Simulation summary

* Rh3Ir in Pm-3m, +3% uniaxial strain along [001]: PET-OMat-S (machine-learned potential) E(ε) − E(0) 12.19 meV per atom, uniaxial stress (+ tensile, − compressive) 9.247 GPa